Calculated properties

BC8 elemental silicon, As substitutional, 1.56% As / DFT (r2SCAN) / lattice constant a 6.646 Å / mean distance from the doped site to its 4 nearest neighbours 2.446 Å / change in volume per atom 0.067 %
antiperovskite Sc3InN [Pm-3m], Pb substituting for In, 12.5% Pb / DFT-PBE / lattice constant a 4.472 Å / mean distance from the doped site to its 12 nearest neighbours 3.181 Å / change in volume per atom 0.125 %